Calculated properties

PBEsol gives wurtzite Al0.67Sc0.33N with Mg on 4.17% of the cation sites and Si on 4.17% of the cation sites (stress-free, one quasi-random Al28Sc16Si2Mg2N48 cell, uniform polarization reversal through the layered hexagonal structure) (remark: the same calculation in r2SCAN+rVV10 missed its lab check; real films switch at far lower fields) a theoretical intrinsic coercivity from the steepest slope of the polarization-reversal path, forward of 8.5 MV/cm and an ideal coercive field from the steepest point of the switching energy profile, backward of 8.8 MV/cm.

r²SCAN predicts that wurtzite-type ZnO with calcium substituted on 8.33% of the cation sites ((0001)-oriented film at -1% epitaxial strain, biaxial, one Zn44Ca4O48 special quasirandom structure, uniform switching through the hexagonal layered (h-BN-type) phase) (remark: the same calculation in r2SCAN+rVV10 missed its lab check; real films switch at far lower fields) has a theoretical intrinsic coercivity from the steepest slope of the polarization-reversal path, forward of 31.7 MV/cm and an ideal coercive field from the steepest point of the switching energy profile, backward of 31.6 MV/cm.